Simulation summary

DFT-r2SCAN run on Hf2NiGe (P21/m) finished: ε_1 at 633 nm = -1.2, imaginary part of the dielectric function at 633 nm = 15
r2SCAN+rVV10 shifted to the HSE06 gap run on triclinic C14H21NO2S (P1) finished: lowest photon energy with direct absorption coefficient α_dir ≥ 1 μm⁻¹ = 5.03 eV, calculated optical absorption onset relative to E_g = 0.04 eV, lowest photon energy with direct absorption coefficient α_dir ≥ 10 μm⁻¹ = 5.16 eV, direct optical absorption coefficient α at λ = 589 nm = 0.00 per μm, ideal solar cell efficiency for a 0.5 μm thick absorber with direct absorption only = 0.0 %
r2SCAN+U run on tetragonal strontium iron iridium oxide (Sr4Fe3IrO12) (P4/m) finished: number of electrons in occupied 3d states per Fe atom = 5.6, centre of gravity of the occupied Fe 3d states with respect to the top of the valence band = -5.93 eV, number of electrons in occupied 5d states per Ir atom = 6.0, centre of gravity of the occupied Ir 5d states with respect to the top of the valence band = -5.35 eV, number of electrons in occupied 2p states per O atom = 5.1, centre of gravity of the occupied O 2p states with respect to the top of the valence band = -2.78 eV
r2SCAN+rVV10 run on monoclinic SiSe2F5 (C2/m) finished: minimum Si–F interatomic distance = 1.65 angstrom, Se–Se nearest-neighbor distance = 2.35 angstrom